Computed values

## ZrV3C4 in Pm-3m, #221
HISS+SOC results
calculated E_gap: 0.0 eV